When tetragonal ZrGa (space group No. 141) (r2SCAN-relaxed structure) is calculated with r²SCAN+SOC + Boltzmann transport with a constant mean free path (remark: not checked against measurements), the orbital magnetoresistance with the field perpendicular to the current (three-axis average, field × mean free path = 100 T nm) is 0.98 %, the orbital magnetoresistance with the field perpendicular to the current (three-axis average, field × mean free path = 1000 T nm) is 41 %, the orbital contribution to the longitudinal magnetoresistance at Bλ = 100 T nm, averaged over x, y and z is 0.34 % and the orbital contribution to the longitudinal magnetoresistance at Bλ = 1000 T nm, averaged over x, y and z is 10 %.

We ran r²SCAN on r²SCAN+rVV10 geometries on substitutional Y on the Hf site with a paired O vacancy at the 180° domain boundary on the (100) plane in polar Pca2₁ HfO₂ (with the tetragonal pattern reversed and the polar layers in register, charge +1, defect at (0, 0, 0) and (0.25, -0.25, -0.25) of the non-polar parent's cell, 3-fold O site, one defect per 51 Å² of wall) (remark: not checked against measurements; the defect changes its form as the wall passes; a layer can be half reversed, so the wall's places are only nominal; the wall slides freely from some places; the wall is held partway through a step, so it depends on the defects' spacing; uncorrected for its images' field, which can attract the wall) and found that its defect–wall interaction energy, with attraction counted as positive is 1.008 eV.

We ran r²SCAN-D4/SMD//B3LYP-D4 on the aqueous cleavage of the Si-N bond of Si(NH2)3-N(SiH3)2 (a cluster model of silicon nitride) by water (helped by NH4⁺) (3 further explicit waters, etchant at 1 mol/L, associative path) (remark: this method missed its lab check; in ωB97M-V/SMD it lies below a neighboring minimum, so is no barrier from that side) and found that its Gibbs free energy of TS5 (H transfer) relative to the separated reactants at 25 °C is 5.9 kJ mol⁻¹.

When dissociative electron ionisation of an isolated C₂F₃ molecule into CF₂C⁺, atomic fluorine and 2 outgoing electrons (parent molecule: trifluorovinyl radical) is calculated with ωB97M-V//ωB97X-D3(BJ) (remark: not checked against measurements), the thermochemical threshold at 0 K is 15.12 eV.